| Formula | Space group | System | Method | Result |
|---|---|---|---|---|
| 4H-SiC | - | Si-site Sc complexed with Si-site Be (ScSi–BeSi), 4H crystal, complex on hexagonal (h) and cubic (k) silicon sites, Q = -2, electron spin 1/2, roughly Cs geometry | DD-PBE0 on HSE06 geometries | spin population summed over all Be atoms 0.01 electrons; spin population summed over all C atoms 0.84 electrons; spin population summed over all Sc atoms 0.10 electrons; spin population summed over all Si atoms 0.04 electrons |
| hexagonal GaN | - | Ga-site Fe complexed with Ga-site Be (FeGa–BeGa), q = -1, S = 5/2, approximately C1 symmetry | DD-PBE0 on HSE06 geometries | spin population summed over all Be atoms 0.01 electrons; spin population summed over all Fe atoms 4.07 electrons; spin population summed over all Ga atoms 0.11 electrons; spin population summed over all N atoms 0.81 electrons |
| beta-Ga$_2$O$_3$ | C2/m, #12 | O-site Cl complexed with Ga-site Be (ClO–BeGa), charge state +1, S = 1/2, at the Ga site coordinated by 4 O (mean bond length 1.84 Å) and the O site coordinated by 3 Ga (mean bond length 1.91 Å), approximately C1 symmetry | HSE | spin population summed over all Be atoms -0.01 electrons; spin population summed over all Cl atoms 0.02 electrons; spin population summed over all Ga atoms -0.02 electrons; spin population summed over all O atoms 1.01 electrons |